Computed values

## NaN3 (space group R-3m)
r²SCANh results
theoretical minimum direct band gap: 5.74 eV
volumetric mass density: 1.88 g/cm3
energy relative to competing phases: -42 meV atom⁻¹
experimental value: density = 1.846 g/cm³ (hexagonal, 293 K)

## Ta-Co-Ga compound TaCo4Ga3 (space group I4/mmm, #139)
r2SCAN results
net spin moment: 0.34 μ_B/atom

## Nd5Co2O12 (space group C2/m), transition: Curie
r2SCAN results
energy of the disordered local moment (DLM) state above the ordered state: 19 meV per spin
local magnetic moment size in the magnetically disordered state relative to the ordered state: 102 %
pressure change on spin disordering: 0.0 GPa

## Ag2 Ge1 Te4 Zn1 (space group I-4, #82)
r²SCAN+rVV10 results
largest principal value of the r2SCAN BTE lattice thermal conductivity tensor at 300 K: 1.25 W m-1 K-1

## Ti6MoCo5 (space group Immm), gap: HSE06, wavelength: 193, period: 100, width: 30, height: 300
r²SCAN, with independent particles results
real part of the film's complex refractive index at 193 nm: 0.89
imaginary refractive index k of the film at 193 nm: 2.34

## zirconium ruthenium silicide Zr2RuSi2 (space group C2/m, #12)
r2SCAN results
volumetric mass density: 6.65 g/cm3
energy relative to competing phases: 15 meV atom⁻¹
cohesive energy: 6.37 eV/atom
DOS at EF: 0.41 per eV per atom

## zinc aluminum silicide ZnAl2Si (space group P4/mmm, #123), (110) surface
r²SCAN+rVV10 results
work function φ: 4.45 eV

## magnesium cadmium oxide MgCd2O3 (space group P-3m1, #164), temperature: 300, bands: hse06, carriers: holes, doping: 19
r²SCAN's bands fitted to HSE06's (with spin-orbit coupling) results
bandgap of the input band structure (HSE06 with SOC): 2.09 eV

## Ge1 Se4 Zn2 (space group I-42m, #121)
PBEsol, with HSE06's band energies results
acoustic phonon contribution to electron resistivity (to the nearest 5%): 0.00 %
electron momentum scattering time: 48 fs
mobility of electrons along the most favourable axis, calculated with full matrix elements: 410 cm² V⁻¹ s⁻¹
magnitude of the Seebeck coefficient at an electron concentration of 10¹⁸ cm⁻³ in that model: 270 μV/K
electron density-of-states effective mass (HSE06): 0.21 m_e
acoustic scattering fraction of the p-type resistivity ρac/ρ (nearest 5%): 5 %

## Cd1 Ga1 S1 Sb1 (space group R3m, #160)
DD-r²SCANH with spin-orbit coupling results
theoretical band gap: 0.80 eV

## ordered Hg0.25Cd0.75Se (space group P-43m, #215)
DD-r²SCANH with spin-orbit coupling results
minimum direct energy gap less the fundamental gap with the dielectric-dependent hybrid DD-r²SCANH: 0.00 eV

## CaCu5-type ThFe5
r2SCAN results
theoretical band gap: 0.00 eV